Computed values

Task: estimate the r²SCAN+rVV10 result for F-43m GaSb(110) on F-43m ZrCoBi(110), fit 2.
Answer: W_sep 1.65 J/m^2, shortest interatomic distance across the interface 2.33 Å and interface dipole (ID) 0.621 eV